| formula | space group | case | functional | remark | smallest-magnitude principal value of the ¹⁷O hyperfine tensor [MHz] | intermediate-magnitude principal value of the ¹⁷O hyperfine tensor [MHz] | ¹⁷O HFC principal value Aii (greatest in magnitude) [MHz] | core-polarisation term of the isotropic ¹⁷O HFCC [MHz] |
|---|---|---|---|---|---|---|---|---|
| α-quartz SiO2 | P3221, trigonal | zirconium–sulfur complex (Zr_Si–S_O), charge +1, spin 1/2, about C1 symmetry, nucleus: O with 2 Si at 1.60 to 1.62 Å, 3.05 Å from the atom with the most spin, the higher in isotropic coupling's size of 2 such | hybrid DFT (HSE06) | - | 1.82 | 1.87 | -10.5 | 3.21 |
| β-Ga2O3 | - | gallium–nitrogen complex (Ga_i–N_O), charge +1, spin 1/2, on the O site with 3 Ga at a mean 1.87 Å, about Cs symmetry, nucleus: O with 3 Ga at 1.83 to 1.85 Å, 1.85 Å from the atom with the most spin | hybrid DFT (HSE06) | this charge is never the stable one | -89.3 | -89.5 | -116 | 5.40 |
| C-type Y2O3 | - | vacancy–nitrogen complex (V_Y–N_O), charge -3, spin 1/2, on the Y site with 6 O at a mean 2.28 Å, about C1 symmetry, nucleus: O with 3 Y at 2.13 to 2.23 Å, 3.25 Å from the atom with the most spin | hybrid DFT (HSE06) | - | -0.42 | -0.69 | -6.63 | 1.63 |
| sapphire (Al2O3) | - | silicon–gallium complex (Si_Al–Ga_Al), charge 0, spin 1/2, about C3 symmetry, nucleus: O with 4 Al at 1.82 to 2.02 Å, 4.17 Å from the atom with the most spin, mean of 3 alike | hybrid DFT (HSE06) | this charge is never the stable one | -8.25 | -8.29 | -10.3 | 0.29 |
| baddeleyite-type HfO2 | - | silicon–sulfur complex (Si_Hf–S_O), charge +1, spin 1/2, on the O site with 4 Hf at a mean 2.20 Å, about C1 symmetry, nucleus: O with 3 Hf at 2.04 to 2.18 Å, 2.74 Å from the atom with the most spin | hybrid DFT (HSE06) | this charge is never the stable one | -3.11 | -3.28 | -8.69 | 1.28 |
| hexagonal La2O3 | - | yttrium–nitrogen complex (Y_La–N_O), charge 0, spin 1/2, on the O site with 6 La at a mean 2.73 Å, about Cs symmetry, nucleus: O with 4 La at 2.36 to 2.40 Å, 3.1 Å from the atom with the most spin | hybrid DFT (HSE06) | - | 0.34 | 0.44 | -4.65 | 1.09 |
| HfSiO4 | I41/amd | P on Si's site next to Si on Hf's site, charge 0, spin 1/2, about C1 symmetry, nucleus: O with 1 Si at 1.59 Å and 1 Hf at 2.09 Å, 2.69 Å from the atom with the most spin | hybrid DFT (HSE06) | - | -50.0 | -50.2 | -65.1 | 3.08 |
| MgO | Fm-3m, cubic | vacancy–boron complex (V_Mg–B_Mg), charge 0, spin 1/2, about Cs symmetry, nucleus: O with 6 Mg at 2.08 to 2.14 Å, 2.93 Å from the atom with the most spin, mean of 2 alike | hybrid DFT (HSE06) | HSE06, which gave the structure, may spread the hole too far | 2.96 | 2.99 | -12.1 | 4.01 |
| ordered Hf0.5Zr0.5O2 | Pc, monoclinic | vacancy–yttrium complex (V_O–Y_Zr), polar orthorhombic phase, Hf and Zr in alternate (001) planes, charge +2, spin 1/2, on the O site with 1 Hf and 2 Zr at a mean 2.11 Å, about C1 symmetry, nucleus: O with 1 Zr at 2.13 Å, 2 Hf at 2.18 Å and 1 Y at 2.79 Å, 2.62 Å from the atom with the most spin | hybrid DFT (HSE06) | - | -2.39 | -2.54 | -19.9 | 4.75 |
| wurtzite ZnO | P63mc, hexagonal | vacancy–sulfur complex (V_Zn–S_O), charge -1, spin 1/2, about Cs symmetry, nucleus: O with 3 Zn at 1.89 to 1.90 Å, 3.01 Å from the atom with the most spin, mean of 2 alike | hybrid DFT (HSE06) | this charge is never the stable one | -5.31 | -5.43 | -48.4 | 12.4 |
| rutile TiO2 | - | ruthenium dopant on a titanium site (Ru_Ti), charge +1, spin 3/2, about D2h symmetry, nucleus: O with 3 Ti at 1.94 to 1.99 Å, 4.57 Å from the atom with the most spin, mean of 8 alike | hybrid DFT (HSE06) | - | 0.10 | 0.17 | -0.60 | 0.14 |
| monoclinic ZrO2 | P21/c, monoclinic | gold dopant on a zirconium site (Au_Zr), charge +2, spin 1/2, about C1 symmetry, nucleus: O with 3 Zr at 2.17 to 2.24 Å, with the most spin | hybrid DFT (HSE06) | - | 73.5 | 74.1 | -293 | 105 |
| bixbyite In2O3 | - | gallium–aluminum complex (Ga_In–Al_In), charge +1, spin 1/2, on the In site with 6 O at a mean 2.18 Å and the In site with 6 O at a mean 2.19 Å, about C1 symmetry, nucleus: O with 1 Al at 2.05 Å, 1 Ga at 2.06 Å and 2 In at 2.30 to 2.36 Å, 2.53 Å from the atom with the most spin | hybrid DFT (HSE06) | - | 2.15 | 2.38 | -55.0 | 16.5 |
| rutile GeO2 | P42/mnm | Y on Ge's site, charge 0, spin 1/2, about Cs symmetry, nucleus: O with 3 Ge at 1.88 to 1.93 Å, 2.58 Å from the atom with the most spin, mean of 2 alike | hybrid DFT (HSE06) | - | 0.45 | 0.85 | -22.9 | 6.22 |
| antiferrodistortive SrTiO3 | - | cadmium dopant on a titanium site (Cd_Ti), charge -1, spin 1/2, about C1 symmetry, nucleus: O with 1 Ti at 1.91 Å, 1 Cd at 2.22 Å and 2 Sr at 2.45 to 2.51 Å, 2.24 Å from the atom with the most spin | hybrid DFT (HSE06) | this charge is never the stable one; some of the distortion may be the host's own | 24.0 | 24.9 | -181 | 59.3 |
| sinoite (Si2N2O) | - | nitrogen–carbon complex (N_O–C_N), charge +1, spin 1/2, about C1 symmetry, nucleus: O with 2 Si at 1.61 to 1.62 Å, 4.95 Å from the atom with the most spin | hybrid DFT (HSE06) | - | -0.85 | -1.01 | -1.52 | 0.09 |